DFT results

| Formula | Space group | Case | Method | Remark | Result |
|---|---|---|---|---|---|
| In4Rh2Sc5 | Pbam, #55 | r²SCAN meta-GGA geometry, axes labelled b, a, c from longest to shortest | r2SCAN + Boltzmann transport with a constant relaxation time | this method missed its lab check on Hall coefficients for a constant mean free path; a component's sign depends on the scattering that is assumed; so anisotropic that a polycrystal's value can lie far from the mean | ordinary Hall coefficient R0 at 295 K in a weak field parallel to a (negative for electron-like carriers) -0.283 ×10⁻¹⁰ m³/C; ordinary Hall coefficient R0 at 295 K in a weak field parallel to b (negative for electron-like carriers) -0.647 ×10⁻¹⁰ m³/C; normal Hall coefficient at 295 K in a weak magnetic field parallel to c (negative for n-type conduction) -5.28 ×10⁻¹⁰ m³/C; ordinary Hall coefficient R0 in the weak-field limit at 295 K, averaged over directions (negative for electron-like carriers) -2.07 ×10⁻¹⁰ m³/C |
| B2 RhY | - | r2SCAN-optimized geometry | r2SCAN + Boltzmann transport with a constant mean free path | this method missed its lab check; the mean Hall coefficient's sign depends on the scattering that is assumed; the bands' parts of the mean Hall coefficient nearly cancel, so unequal scattering could change even its sign | ordinary Hall coefficient for ωcτ ≪ 1 at 295 K (RH < 0 for electrons) -0.323 ×10⁻¹⁰ m³/C |